[r2SCAN+U] SrAc3Fe4O12 (space group Amm2): N(EF) with SOC = 0.10 per eV per atom
[r2SCAN+rVV10] Ce4FeBi2 (space group I4/mmm): N(EF) with SOC = 0.86 per eV per atom
[r2SCAN] Sr2Au3 (space group Immm): N(EF) with SOC = 0.43 per eV per atom
[r2SCAN] Yb2Ni21B6 (space group Fm-3m): N(EF) with SOC = 1.11 per eV per atom